| Formula | System | Functional | Remark | net Bader charge of the reacting O atom at the TS [e] | net Bader charge of the reacting Ru atom at the TS [e] | net Bader charge of the reacting C atom at the TS [e] |
|---|---|---|---|---|---|---|
| methylated a-SiO2 slab modeling SiOCH, bearing 2.8 Si-CH3 groups and 1.4 OH groups per nm² | reaction [C2H3O2]* + Ru(tmm)(CO)3 → [C2H3O2]Ru(tmm)(CO)2* + CO (Ru(tmm)(CO)3 = tricarbonyl(trimethylenemethane)ruthenium) at a full inhibitor layer of acetic acid (bound by AcOH + OH* → C2H3O2* + H2O; 0.7 per nm²), 1.45 nm² of surface per supercell | r²SCAN+rVV10 | an unconfirmed saddle; one patch of a glass that a learned potential made; the slab may have a lower form | -1.21 | 0.89 | 1.17 |